First-principles data

At the RPBE//rev-vdW-DF2 level, CH3O on Cp-precovered Ru(10-15) (1.8 Cp/nm²) (slab area 1.69 × 10⁻¹⁴ cm² per cell) (remark: the same calculation in rev-vdW-DF2 missed its lab check on clean surfaces; the clean surface's cell may differ in width) shows a weakening of adsorption relative to the clean surface (positive if weaker) of 0.15 eV.